We ran r2SCAN with spin–orbit coupling on VTl2Br4Cl2 (C2/m) and found that its V orbital magnetic moment (spin quantization axis along [0.21 1 −0.59]) is -0.042 Bohr magnetons and its V orbital magnetic moment (spin quantization axis along [−0.50 0.70 1]) is -0.044 Bohr magnetons. When La2AgInTe5 (Cmc21) is calculated with r2SCAN+rVV10, the m_e*[100] is 0.23 m_0, the electron effective mass along c is 0.90 m_0 and the conduction-band effective mass along b is 2.3 m_0. We ran r2SCAN on SnW2O8 (P2/c) and found that its shear modulus G is 59.7 GPa, its Young's modulus E is 153 GPa, its lateral contraction ratio ν is 0.28, its crystal density is 7.54 g/cm^3, its bulk modulus (K) is 117 GPa and its universal elastic anisotropy (A_U) is 0.10. We ran r2SCAN+rVV10 on ordered YTe0.5Se0.5 (P6_3/mmc) and found that its C11 is 113 GPa, its C12 is 52.0 GPa, its C13 is 62.3 GPa, its C33 is 123 GPa and its C44 is 67.8 GPa. We ran r2SCAN+rVV10 on Sn2P2Se6 (tin selenohypodiphosphate) (P2_1/c) and found that its principal component of the electric field gradient at the tin site is -6.99 ×10²¹ V/m², its Sn quadrupolar asymmetry parameter η_Q is 0.52, its principal component of the electric field gradient at the phosphorus site is 0.70 ×10²¹ V/m² and its P quadrupolar asymmetry parameter η_Q is 0.41. We ran r2SCAN on Hf2Ni2Ir (P4/mbm) and found that its mean atomic volume is 15.1 Å³ per atom. When Rh2CuZn intermetallic (P4/mmm) is calculated with r2SCAN, the ratio of absorption cross-section to particle volume for a small sphere suspended in water at wavelengths of 400 to 700 nm is 18 μm²/μm³ and the ratio of absorption cross-section to particle volume for a small sphere suspended in water at wavelengths of 700 to 1350 nm is 4.5 μm²/μm³. We ran r2SCAN on cubic spinel cadmium indate and found that its principal component of the electric field gradient at the cadmium site is 0.00 ×10²¹ V/m², its principal component of the electric field gradient at the indium site is -5.04 ×10²¹ V/m², its In quadrupolar asymmetry parameter η_Q is 0.00, its magnitude of e²qQ/h at the In site is 94.1 MHz, its highest nuclear quadrupole resonance frequency of indium is 15.7 MHz and its principal component of the electric field gradient at the oxygen site is 1.42 ×10²¹ V/m².